First-principles data

| Formula | Space group | Method | Remark | Result |
|---|---|---|---|---|
| anhydrous beryllium sulfate | I-4, No. 82 | PBEsol | without LO-TO splitting | highest phonon wavenumber at q = 0 (without LO–TO splitting) 1093 cm-1 |
| rubidium azide | P4/mmm, No. 123 | PET-MAD-S 1.6 (machine-learned potential) | - | G$_{VRH}$ 7.15 GPa; Hill Young's modulus E$_{H}$ 19.16 GPa; elastic stiffness c11 28.97 GPa; elastic stiffness c12 8.18 GPa; elastic stiffness c13 12.83 GPa; elastic stiffness c33 70.07 GPa |